Simulation summary

As measured, the (110) surface of InP (F-43m) has a surface energy of 0.86 J/m² (single crystal, (110) face, indentation bend fracture). DFT-PBE gives the zinc-blende indium phosphide(110) surface (space group F4̄3m, #216) (t_film = 12.5 Å) (remark: doubtful: it includes the strain energy of another functional's geometry) a surface energy of 0.58 J/m². DFT-PBE gives substitutional zirconium in Ta (tantalum) (space group Im3̄m, #229) (1-in-32 replacement) a lattice constant a of 3.327 Å, a mean distance from the doped site to its 8 nearest neighbours of 2.926 Å and a change in volume per atom of 0.617 %. DFT-PBE gives a neutral Si vacancy in ZrBeSi (space group P63/mmc) (24-atom cell, from the pure elements) (remark: doubtful: it includes the strain energy of another functional's geometry) a formation energy of 3.47 eV. DFT-PBEsol predicts that a neutral Si vacancy (next to 2 Co, 2 Ni and 6 Si) in CoNi3Si8 (space group Pmmm) (24-atom cell) has a density of states within about 0.4 eV of the Fermi level of 0.268 states/eV per atom.